r²SCAN run on ZnCoFeGe (space group I4̄m2) finished: modulus of rigidity (G) = 65.1 GPa, Young's modulus (Y) = 171 GPa, Poisson ratio (ν) = 0.31, density ρ = 8.72 g/cm³, bulk modulus = 151 GPa, universal anisotropy index A^U = 0.80